Crystal; Space group; Case; Functional; Remark; Result
In2SSe2; -; As substituting for Se (site 1 of 2) in a sheet, 1 in 8; r2SCAN; -; "net spin moment of the cell 1 μB; largest spin moment on one atom 0.496 μB"
scheelite-type MoBaO4; -; phosphorus-on-molybdenum substitution (P(Mo)), 1 in 4; TASK; -; "net spin moment of the cell 0.999 μB; largest spin moment on one atom 0.224 μB"
Ga7PAs6; Cm; neutral gallium vacancy (V(Ga)) (site 6 of 7), 42-atom cell; LDA; doubtful; "net spin moment of the cell 0.140 μB; largest spin moment on one atom 0.028 μB"
Cs2PdSb2 (cesium palladium antimonide); C2/c; iridium-on-palladium substitution (Ir(Pd)), 1 in 6; r²SCAN+D3(BJ)-ATM; -; "net spin moment of the cell 1 μB; largest spin moment on one atom 0.595 μB"
Mg2Ge3O8; P63mc; Cu substituting for Mg (4-fold site), 1 in 4; r2SCAN; -; "net spin moment of the cell 1 μB; largest spin moment on one atom 0.648 μB"
H6NC2OCl; P2_1/m; silicon-on-nitrogen substitution (Si(N)), 1 in 4; rVV10; -; "net spin moment of the cell 1 μB; largest spin moment on one atom 0.223 μB"
breyite (CaSiO3); P-1; indium-on-calcium substitution (In(Ca)) (site 3 of 3), 1 in 6; SOGGA; -; "net spin moment of the cell 0.999 μB; largest spin moment on one atom 0.414 μB"
MnCr2Se4 (manganese chromium selenide); Fd-3m; neutral interstitial oxygen atom (O(i)), 28-atom cell; PBEsol+U; -; "net spin moment of the cell 44 μB; largest spin moment on one atom 4.479 μB"
ordered Sr0.5Ca0.5CuF4; I-4; neutral native copper interstitial (Cu(i)), 24-atom cell; PBEsol; -; "net spin moment of the cell 3 μB; largest spin moment on one atom 0.607 μB"
Fe3PtAl4 intermetallic; P4/mmm; neutral platinum-on-iron antisite defect (Pt(Fe)) (site 2 of 3), 32-atom cell; BLYP; doubtful; net spin moment of the cell 2.19 μB
Al5Ga3N7P; P3m1; silicon-on-aluminum substitution (Si(Al)) (site 2 of 5), 1 in 15; HISS; doubtful; net spin moment of the cell 1 μB
Pb3SSeTe; P3m1; Bi substituting for Se (site 2 of 2), 1 in 6; r2SCAN; doubtful; "net spin moment of the cell 0.250 μB; largest spin moment on one atom 0.074 μB"
KCrS2 (potassium chromium sulfide); R3m; neutral native potassium interstitial (K(i)), 28-atom cell; r²SCAN+rVV10; -; "net spin moment of the cell 22 μB; largest spin moment on one atom 3.134 μB"
NaGdSe2 (sodium gadolinium selenide); R-3m; sulfur-on-selenium substitution (S(Se)), 25% S; LDA; -; "net spin moment of the cell 14 μB; largest spin moment on one atom 6.904 μB"
Mn2ZnC (manganese zinc carbide); R-3m; germanium-on-carbon substitution (Ge(C)), 1 in 7; r2SCAN; doubtful; net spin moment of the cell 36.63 μB
BaAg2CuF8 (barium silver copper fluoride); I-4; neutral silver vacancy (V(Ag)) (4-fold site), 24-atom cell; HSE12s; -; "net spin moment of the cell 1 μB; largest spin moment on one atom 0.653 μB"